At the HSE06 level, triclinic ordered PtSe0.125S0.875 (space group P1) (+1.6% [010] uniaxial strain, lateral dimensions fixed) shows a calculated smallest direct gap of 1.257 eV, an energy relative to the unstrained cell of 3.038 meV/atom and a uniaxial stress, positive in tension of 3.582 GPa.